First-principles data

amorphous InGaZnO4 of low density (4.75 g/cm³), O atom (bonded to 2 In and 1 Ga; 3.18 Å from the defect) at interstitial H (charge -1; as a hydroxyl; nearest metals Zn at 2.3 Å, In at 2.6 Å, In at 2.7 Å, In at 2.8 Å and Ga at 2.9 Å)
functional: r2SCAN meta-GGA
remark: not checked against measurements; a learned potential made the glass; metals trap two of the electrons, and in HSE06 such forms are almost never as stable as charge +1; includes a lasting rearrangement of the glass; without the cell's charged background, about 0.2 eV higher per unit of positive charge; with the core hole its sign may differ
O 1s XPS binding energy shift (initial-state approximation) referenced to the mean of all O sites in the defect-free film: -0.36 eV
O 1s binding energy shift in the initial-state approximation, relative to the same atom without the defect: -0.45 eV